Compound & Space group & Case & Theory & Remark & Result \\
\hline
Ba3SnS4 & Pmm2 & neutral S vacancy (next to 5 Ba and 1 Sn), 32-atom cell, from the pure elements & r2SCAN+D3(BJ)-ATM & doubtful: it includes the strain energy of another functional's geometry & E_form 4.14 eV \\
RhPt8Al2 & C2/m, #12 & - & HLE17 & - & density of states within about 0.4 eV of the Fermi energy 0.782 states/eV per atom \\
(11-20) Mg4RhPd2Au surface & R-3m, #166 & thickness t = 6.7 Å & GGA-PBEsol & doubtful & density of states within about 0.2 eV of the Fermi energy 0.439 states/eV per atom \\
Zn4S3Te & Amm2 & neutral S vacancy (site 1 of 2), 32-atom cell & HSE & - & mean outward displacement of first-shell atoms from the defect site -0.126 angstrom; maximum host-atom displacement 0.735 angstrom \\
PtS2 & Pbca & sheet, 1 layer & sX-LDA & - & IP 6.40 eV \\
Nb3Ru4Ga & R-3m & Pd substituting for Ru (next to 3 Ga, 5 Nb and 6 Ru), 25% Pd & GGA-PBEsol & - & density of states within about 0.4 eV of the Fermi energy 0.804 states/eV per atom \\
Ta2TiNb3Pt2 & C2, #5 & - & MACE-MPA-0 (machine-learned potential) & - & GH 87.45 GPa; Hill-averaged Young's modulus 232.6 GPa; max. Γ phonon freq. (computed cell) 207.7 cm⁻¹; energy relative to the composition-weighted average of Ta3Nb3Pt2 and Ti3Nb3Pt2 in their R32 forms -1.340 meV/atom; isotropic Poisson ratio (VRH) 0.330; polycrystalline longitudinal elastic wave velocity vl 5.136 km s⁻¹ \\
Pt2CuIn & I4/mmm, #139 & - & HSE & - & density of states within about 0.2 eV of the Fermi energy 0.226 states/eV per atom; mean Fermi velocity ⟨vF⟩ 11.74 10⁵ m/s \\
Hf2SSe3 & - & neutral Se vacancy (site 2 of 3) in a sheet, 36-atom cell & HSE12 & doubtful: the k-mesh, or the interpolation on it, may be too coarse & computed maximum gap around the Fermi energy 1.607 eV \\
Au2Cu3In & P-62m & (10-10) surface, 8.5 Å film & HSE & doubtful: it includes the strain energy of another functional's geometry & surface energy σ 1.06 J/m^2 \\
BaCuBi & I4_1md, #109 & - & DFT-LDA & - & density of states within about 0.2 eV of the Fermi energy 0.116 states/eV per atom \\
(11-20) corundum-type dititanium trioxide surface & R-3c, #167 & thickness t = 5.0 Å & r²SCAN & - & mean nearest-neighbour distance 1.922 angstrom; slab thickness between the outermost nuclei 4.203 angstrom; minimum atomic pair distance r_min 1.839 angstrom \\
(010) La2AlSi surface & Amm2, #38 & thickness t = 4.5 Å & r²SCAN & doubtful & density of states within about 0.2 eV of the Fermi energy 1.119 states/eV per atom \\
(001) MgZrSb surface & I4/mmm, #139 & thickness t = 14.7 Å & HSE & - & vacuum work function 3.50 eV \\
D024 TiPt3 & - & Ag substituting for Pt (AgPt) (site 2 of 2), 1 out of 24 & GGA-PBEsol & - & a 5.523 angstrom; unit-cell edge length c 9.017 angstrom; average of the 12 shortest interatomic distances from the doping site 2.778 angstrom; volume change per atom 0.329 % \\
A15 Cr3Pt & Pm-3n & Sn substituting for Pt, 12.5% Sn & OFR2 & - & density of states within about 0.4 eV of the Fermi energy 1.245 states/eV per atom \\
B2 PdIn & - & Fe substituting for Pd (FePd), 6.25% Fe substitution & HSE & - & density of states within about 0.4 eV of the Fermi energy 0.284 states/eV per atom; spin polarization around the Fermi energy -2.21 %; largest local spin magnetic moment μ_spin 2.982 μ_B \\
(11-20) Hf2CSb surface & P6_3/mmc, #194 & thickness t = 5.1 Å & r2SCAN+SOC & doubtful: it includes the strain energy of another functional's geometry & surface energy σ 1.84 J/m^2 \\
(010) La3Pd3Ge surface & Imm2, #44 & thickness t = 10.8 Å & r2SCAN+SOC & - & vacuum work function 3.18 eV \\
NbW3S2Se6 & Imm2, #44 & Ga substituting for W (GaW) (next to 6 Se), 1 out of 6 & PET-OMAD-S (machine-learned potential) & doubtful: it includes the strain energy of another functional's geometry & energy of substitution 3.41 eV \\
Pt8Pd & I4/mmm & - & PET-MAD-S 1.6 (machine-learned potential) & - & volume per atom 15.4 Å³/atom \\
HgZnTe2 & Pmn21 & (100) surface, 4.4 Å film & r2SCAN+rVV10 & - & EA 3.48 eV \\
(110) MnCoGa surface & I4mm, #107 & thickness t = 6.3 Å & PBEsol+DMFT & - & largest long-lived d-shell local moment in the paramagnetic state 3.467 μ_B; highest instantaneous on-site magnetic moment of the d electrons 3.636 μ_B \\
Ag4TeO4S & P2_13, #198 & Sn substituting for S (SnS), 1 out of 4 & r2SCAN+D3(BJ)-ATM & - & energy of substitution 4.04 eV \\
TiCrAl4Ga2 & P4/mmm, #123 & - & MACE-MPA-0 (machine-learned potential) & - & energy relative to the composition-weighted average of TiCrAl6 and TiCrGa6 in their P4/mmm forms -8.448 meV/atom \\
(110) SrCa2Al surface & P4mm, #99 & thickness t = 10.9 Å & AM05 & - & vacuum work function 1.76 eV \\
TaSn3SSe7 & Pm, #6 & 2D slab, 2-layer & r2SCAN+D3(BJ) & - & mean nearest-neighbour distance 2.627 angstrom; vertical distance between the top and bottom atoms 9.448 angstrom; average interlayer spacing 6.188 angstrom \\
Cu2In2S3Te & C2 & Ag substituting for Cu, 1 in 8 & r²SCAN & - & a 12.87 angstrom; unit-cell edge length b 5.742 angstrom; unit-cell edge length c 5.716 angstrom; average of the 4 shortest interatomic distances from the doping site 2.591 angstrom; volume change per atom 1.706 % \\
ScAg8Zn2 & - & (110)-cut slab, ≈8-Å-thick layer with the outermost Ag substituted by Au, indices in the ordered crystal's lattice basis & vdW-DF3-opt2 & - & density of states within about 0.2 eV of the Fermi energy 0.409 states/eV per atom \\
BaScCuSe3 & P2_1/m, #11 & Bi substituting for Se (BiSe) (next to 1 Cu and 2 Sc), 1 out of 12 & HSE & doubtful: a missing or small moment may come from starting with too little spin, or none & energy of substitution 3.73 eV \\
Ta4GaAlC2 & P-6m2 & P substituting for C, 1 in 8 & SOGGA & doubtful: it includes the strain energy of another functional's geometry & energy of substitution 2.30 eV \\
Au5Cu3Sn8 & P-3m1, #164 & neutral Sn on the Au site (SnAu) (site 2 of 3), 48-atom host supercell & r²SCAN & - & density of states within about 0.4 eV of the Fermi energy 0.355 states/eV per atom \\